DFT results

When gaseous SiCl2(NHMe2) (name: dichloro(dimethylamine)silicon) is calculated with ωB97M-V//ωB97X-D3(BJ), the proportion of Si 3s character in the vertically ionised molecular orbital is 32 %, the proportion of Si 3p character in the vertically ionised molecular orbital is 31 %, the proportion of Cl 3p character in the vertically ionised molecular orbital is 27 % and the hole-orbital RMS radius (vertical ionisation) is 1.9 angstrom.
We ran ωB97M-V//ωB97X-D3(BJ) on gaseous Si(NCO)2 (name: bis(isocyanato)silicon) and found that its proportion of Si 3s character in the vertically ionised molecular orbital is 37 %, its proportion of Si 3p character in the vertically ionised molecular orbital is 24 %, its proportion of N 2p character in the vertically ionised molecular orbital is 22 %, its proportion of O 2p character in the vertically ionised molecular orbital is 10 % and its hole-orbital RMS radius (vertical ionisation) is 2.0 angstrom.
When gaseous SiCl2(py) (name: dichloro(pyridine)silicon) is calculated with ωB97M-V//ωB97X-D3(BJ), the proportion of Si 3s character in the vertically ionised molecular orbital is 33 %, the proportion of Si 3p character in the vertically ionised molecular orbital is 31 %, the proportion of Cl 3p character in the vertically ionised molecular orbital is 28 % and the hole-orbital RMS radius (vertical ionisation) is 1.9 angstrom.
We ran ωB97M-V//ωB97X-D3(BJ) on gaseous SiClBr (name: bromochlorosilylene) and found that its proportion of Si 3s character in the vertically ionised molecular orbital is 31 %, its proportion of Br 4p character in the vertically ionised molecular orbital is 28 %, its proportion of Si 3p character in the vertically ionised molecular orbital is 22 %, its proportion of Cl 3p character in the vertically ionised molecular orbital is 16 % and its hole-orbital RMS radius (vertical ionisation) is 1.9 angstrom.